| crystal | symmetry | system | functional | remark | largest atomic spin magnetic moment [μB] |
|---|---|---|---|---|---|
| intermetallic MnFe$_{2}$Al | I4/mmm | at 3 GPa | DFT (r2SCAN) | - | 2.569 |
| sodium nickel titanium oxide (Na$_{2}$NiTiO$_{4}$) | P2/m | +1.5% (100) biaxial strain | DFT (r2SCAN) | - | 1.616 |
| strontium nickel fluoride (SrNiF$_{4}$) | Cmc2$_{1}$ | - | PBE+U | - | 1.830 |
| manganese cobalt silver oxide (Mn$_{3}$Co$_{4}$AgO$_{12}$) | Im$\bar{3}$ | - | PBE+U | - | 3.920 |
| lithium manganese iron oxide (LiMn$_{3}$Fe$_{4}$O$_{12}$) | Im$\bar{3}$ | - | DFT (r2SCAN) | - | 3.880 |
| Mn$_{4}$CoGeC$_{2}$ | Fmm2 | - | DFT (PBE) | - | 1.550 |
| Mo4GaSe8 | F-43m | - | DFT-LDA | doubtful: the smearing may have much effect on the result | 0.000 |
| nickel hafnium niobium oxide (NiHfNb$_{2}$O$_{8}$) | P2 | - | DFT (r2SCAN) | - | 1.700 |
| KCr$_{3}$Si$_{2}$O$_{9}$ | Cmcm | - | DFT (r2SCAN) | - | 2.830 |
| Li2MnFeO4 | P2 | -1% biaxial strain in the (001) plane | DFT (PBEsol) | - | 3.680 |
| ErTaP$_{2}$Cl$_{2}$ | R$\bar{3}$m | at 6 GPa | HSE03 | - | 2.496 |
| silver iron oxide (Ag$_{4}$Fe$_{2}$O$_{5}$) | Fddd | - | DFT (r2SCAN) | - | 3.960 |
| lanthanum ruthenium aluminum oxide (La$_{2}$RuAlO$_{6}$) | P4/mmm | at 5 GPa | DFT (PBEsol) | doubtful | 0.065 |
| intermetallic AgCuCoSn | F$\bar{4}$3m | at 10 GPa | DFT (r2SCAN) | doubtful | 1.510 |
| SrCu$_{2}$B$_{2}$O$_{6}$ | I4/mcm | - | mBJ | not the ground state; doubtful | 0.755 |
| CaPbCrNbO6 | F-43m | on the lattice of SrPbCrNbO6 | DFT (PBEsol) | - | 2.514 |